We ran LDA on Ce-doped polar orthorhombic HfO₂ (Pca2₁) with Ce on 3.12% of cation sites (zero stress, single Hf₃₁CeO₆₄ SQS cell, homogeneous polarization switching with polar and spacer layers interchanged) (remark: the same calculation in r2SCAN+rVV10 missed its lab check; another path to the same state is lower; real films switch at far lower fields) and found that its intrinsic coercive field from the path's steepest slope (forward) is 21.7 MV/cm and its intrinsic coercive field from the path's steepest slope (backward) is 21.7 MV/cm.
When polar orthorhombic (Pca21) Hf0.5Zr0.5O2 with Ba on 6.25% of the cation sites and compensating vacancies on 3.12% of the O sites (stress-free, one quasi-random Hf15Zr15Ba2O62 cell, uniform polarization reversal with oxygen crossing the cation planes, through Pbcm) is calculated with PBEsol (remark: the same calculation in r2SCAN+rVV10 missed its lab check; real films switch at far lower fields), the intrinsic coercive field from the path's steepest slope (forward) is 16.4 MV/cm and the intrinsic coercive field from the path's steepest slope (backward) is 16.8 MV/cm.
When Lu-substituted wurtzite AlN (33.3% cation-site substitution) (+1% biaxially strained (0001) film, disorder represented by a single Al₃₂Lu₁₆N₄₈ SQS, concerted polarization flip through the flat-layered hexagonal structure) is calculated with PBEsol (remark: the same calculation in r2SCAN+rVV10 missed its lab check; real films switch at far lower fields), the intrinsic coercive field from the path's steepest slope (forward) is 20.9 MV/cm and the intrinsic coercive field from the path's steepest slope (backward) is 20.8 MV/cm.
We ran r2SCAN on polar orthorhombic (Pca21) Hf₀.₅Zr₀.₅O₂ with Ca on 3.12% of the cation sites and compensating vacancies on 1.56% of the O sites ((001) thin film, in-plane biaxial strain -1%, one Zr₁₆Hf₁₅CaO₆₃ quasirandom supercell, homogeneous ferroelectric switching along the polar/spacer layer-exchange path) (remark: the same calculation in r2SCAN+rVV10 missed its lab check; real films switch at far lower fields) and found that its intrinsic coercive field from the path's steepest slope (forward) is 10.4 MV/cm and its intrinsic coercive field from the path's steepest slope (backward) is 9.7 MV/cm.
We ran r2SCAN on Pca2_1 Hf₀.₅Zr₀.₅O₂:W with 12.5% W and 6.25% charge-compensating vacancies, both on the cation sublattice (zero pressure, single Zr₁₄Hf₁₂W₄O₆₄ SQS realization, uniform (no nucleation or domain walls) switching through the tetragonal phase) (remark: the same calculation in r2SCAN+rVV10 missed its lab check; the polar phase is strongly distorted; the tetragonal structure is distorted; real films switch at far lower fields) and found that its intrinsic coercive field from the path's steepest slope (forward) is 17.2 MV/cm and its intrinsic coercive field from the path's steepest slope (backward) is 29.5 MV/cm.
When polar orthorhombic (Pca21) Hf0.5Zr0.5O2 with La on 3.12% of the cation sites, Ga on 3.12% of the cation sites and compensating vacancies on 1.56% of the O sites (stress-free, one quasi-random Hf15Zr15LaGaO63 cell, uniform polarization reversal through the tetragonal structure) is calculated with r²SCAN+rVV10 (remark: this method missed its lab check; the tetragonal structure is distorted; real films switch at far lower fields), the intrinsic coercive field from the path's steepest slope (forward) is 18.1 MV/cm and the intrinsic coercive field from the path's steepest slope (backward) is 10.4 MV/cm.
We ran PBEsol on orthorhombic Pca2_1 ZrO₂ with Y and Sc on 6.25% and 6.25% of the cation sites and compensating V_O on 3.12% of the O sites (zero stress, single Zr₂₈Y₂Sc₂O₆₂ SQS cell, homogeneous polarization switching with polar and spacer layers interchanged) (remark: the same calculation in r2SCAN+rVV10 missed its lab check; a more distorted form of the stress-free polar phase is lower; real films switch at far lower fields) and found that its intrinsic coercive field from the path's steepest slope (forward) is 6.3 MV/cm and its intrinsic coercive field from the path's steepest slope (backward) is 3.7 MV/cm.
We ran LDA on wurtzite AlN with Lu on 25% of the cation sites (stress-free, one quasi-random Al36Lu12N48 cell, uniform polarization reversal through the layered hexagonal structure) (remark: the same calculation in r2SCAN+rVV10 missed its lab check; real films switch at far lower fields) and found that its intrinsic coercive field from the path's steepest slope (forward) is 19.5 MV/cm and its intrinsic coercive field from the path's steepest slope (backward) is 18.2 MV/cm.
When Be,O-codoped wurtzite AlN with 8.33% of the cation sites occupied by Be and 8.33% of the anion sites by O (fully relaxed, one Al₄₄Be₄N₄₄O₄ SQS, uniform switching through the layered hexagonal (P6_3/mmc) structure) is calculated with LDA (remark: the same calculation in r2SCAN+rVV10 missed its lab check; real films switch at far lower fields), the intrinsic coercive field from the path's steepest slope (forward) is 26.7 MV/cm and the intrinsic coercive field from the path's steepest slope (backward) is 26.1 MV/cm.
When polar orthorhombic (Pca21) ZrO₂ with Ba on 3.12% of the cation sites and compensating vacancies on 1.56% of the O sites ((111) thin film, in-plane biaxial strain +3%, one Zr₃₁BaO₆₃ quasirandom supercell, homogeneous ferroelectric switching along the polar/spacer layer-exchange path) is calculated with r2SCAN (remark: the same calculation in r2SCAN+rVV10 missed its lab check; real films switch at far lower fields), the intrinsic coercive field from the path's steepest slope (forward) is 4.2 MV/cm and the intrinsic coercive field from the path's steepest slope (backward) is 3.7 MV/cm.
We ran r2SCAN on Sc-substituted wurtzite AlN (50% cation-site substitution) (-1% biaxially strained (0001) film, disorder represented by a single Al₂₄Sc₂₄N₄₈ SQS, concerted polarization flip through the flat-layered hexagonal structure) (remark: the same calculation in r2SCAN+rVV10 missed its lab check; real films switch at far lower fields) and found that its intrinsic coercive field from the path's steepest slope (forward) is 16.0 MV/cm and its intrinsic coercive field from the path's steepest slope (backward) is 15.5 MV/cm.
We ran LDA on Ca-V co-doped wurtzite AlN with 8.33% Ca and 4.17% V on the cation sites (fully relaxed, one Al₄₂Ca₄V₂N₄₈ SQS, uniform switching through the layered hexagonal (P6_3/mmc) structure) (remark: the same calculation in r2SCAN+rVV10 missed its lab check; real films switch at far lower fields) and found that its intrinsic coercive field from the path's steepest slope (forward) is 21.7 MV/cm and its intrinsic coercive field from the path's steepest slope (backward) is 21.6 MV/cm.
We ran r2SCAN on orthorhombic Pca2_1 ZrO₂ with Gd and Ti on 6.25% and 3.12% of the cation sites and compensating V_O on 1.56% of the O sites (zero pressure, single Zr₂₉Gd₂TiO₆₃ SQS realization, uniform (no nucleation or domain walls) switching through the tetragonal phase) (remark: the same calculation in r2SCAN+rVV10 missed its lab check; real films switch at far lower fields) and found that its intrinsic coercive field from the path's steepest slope (forward) is 6.7 MV/cm and its intrinsic coercive field from the path's steepest slope (backward) is 5.6 MV/cm.
When Be-substituted wurtzite Zn₀.₆₇Mg₀.₃₃O (16.7% cation-site substitution) (fully relaxed, one Zn₂₄Mg₁₆Be₈O₄₈ SQS, uniform switching through the layered hexagonal (P6_3/mmc) structure) is calculated with r2SCAN (remark: the same calculation in r2SCAN+rVV10 missed its lab check; real films switch at far lower fields), the intrinsic coercive field from the path's steepest slope (forward) is 16.7 MV/cm and the intrinsic coercive field from the path's steepest slope (backward) is 16.8 MV/cm.
We ran PBEsol on polar orthorhombic (Pca21) HfO₂ with Mn on 3.12% of the cation sites and compensating vacancies on 1.56% of the O sites (zero pressure, single Hf₃₁MnO₆₃ SQS realization, uniform (no nucleation or domain walls) switching through the tetragonal phase) (remark: the same calculation in r2SCAN+rVV10 missed its lab check; real films switch at far lower fields) and found that its intrinsic coercive field from the path's steepest slope (forward) is 17.2 MV/cm and its intrinsic coercive field from the path's steepest slope (backward) is 14.8 MV/cm.
We ran r2SCAN on orthorhombic Pca2_1 Hf₀.₅Zr₀.₅O₂ with Gd and Si on 6.25% and 3.12% of the cation sites and compensating V_O on 1.56% of the O sites (zero pressure, single Zr₁₅Hf₁₄Gd₂SiO₆₃ SQS realization, uniform (no nucleation or domain walls) switching through the tetragonal phase) (remark: the same calculation in r2SCAN+rVV10 missed its lab check; real films switch at far lower fields) and found that its intrinsic coercive field from the path's steepest slope (forward) is 7.1 MV/cm and its intrinsic coercive field from the path's steepest slope (backward) is 5.6 MV/cm.
When Zn-Nb co-doped wurtzite GaN with 4.17% Zn and 2.08% Nb on the cation sites (fully relaxed, one Ga₄₅Zn₂NbN₄₈ SQS, uniform switching through the layered hexagonal (P6_3/mmc) structure) is calculated with PBEsol (remark: the same calculation in r2SCAN+rVV10 missed its lab check; real films switch at far lower fields), the intrinsic coercive field from the path's steepest slope (forward) is 35.1 MV/cm and the intrinsic coercive field from the path's steepest slope (backward) is 35.1 MV/cm.
We ran LDA on Zr-doped polar orthorhombic HfO₂ (Pca2₁) with Zr on 25% of cation sites (fully relaxed, one Hf₂₄Zr₈O₆₄ SQS, uniform shift-across (SA) switching path through Pbcm, O passing through the cation planes) (remark: the same calculation in r2SCAN+rVV10 missed its lab check; real films switch at far lower fields) and found that its intrinsic coercive field from the path's steepest slope (forward) is 17.2 MV/cm and its intrinsic coercive field from the path's steepest slope (backward) is 17.3 MV/cm.
When the polar orthorhombic Pca21 phase of ZrO₂ in which yttrium replaces 6.25% of the cations, filling consecutive cation planes normal to c one at a time, and 1.56% of the oxygen atoms are removed for charge balance (zero stress, Zr₃₀Y₂O₆₃ supercell, homogeneous switching via Pbcm with O atoms crossing the cation planes) is calculated with LDA (remark: the same calculation in r2SCAN+rVV10 missed its lab check; real films switch at far lower fields), the intrinsic coercive field from the path's steepest slope (forward) is 15.1 MV/cm and the intrinsic coercive field from the path's steepest slope (backward) is 15.3 MV/cm.
When polar orthorhombic (Pca21) ZrO₂ with Mg on 3.12% of the cation sites and compensating vacancies on 1.56% of the O sites (ε = -2% (biaxial), (001) film, Zr₃₁MgO₆₃ SQS supercell, uniform P reversal along the tetragonal-mediated path) is calculated with PBEsol (remark: the same calculation in r2SCAN+rVV10 missed its lab check; real films switch at far lower fields), the intrinsic coercive field from the path's steepest slope (forward) is 8.3 MV/cm and the intrinsic coercive field from the path's steepest slope (backward) is 7.0 MV/cm.
When polar orthorhombic (Pca21) Hf₀.₅Zr₀.₅O₂ with Pb on 9.38% of the cation sites and compensating vacancies on 4.69% of the O sites (zero stress, single Zr₁₅Hf₁₄Pb₃O₆₁ SQS cell, homogeneous polarization switching with polar and spacer layers interchanged) is calculated with r²SCAN+rVV10 (remark: this method missed its lab check; real films switch at far lower fields), the intrinsic coercive field from the path's steepest slope (forward) is 7.7 MV/cm and the intrinsic coercive field from the path's steepest slope (backward) is 2.6 MV/cm.
When wurtzite ZnO with Mg on 50% of the cation sites ((0001) film at -2% biaxial strain, one quasi-random Zn24Mg24O48 cell, uniform polarization reversal through the layered hexagonal structure) is calculated with PBEsol (remark: the same calculation in r2SCAN+rVV10 missed its lab check; real films switch at far lower fields), the intrinsic coercive field from the path's steepest slope (forward) is 31.2 MV/cm and the intrinsic coercive field from the path's steepest slope (backward) is 31.3 MV/cm.